Task: estimate the r²SCAN+rVV10 result for Rh2ZrS5 [C2/c].
Answer: atomic volume 18.4 A^3/atom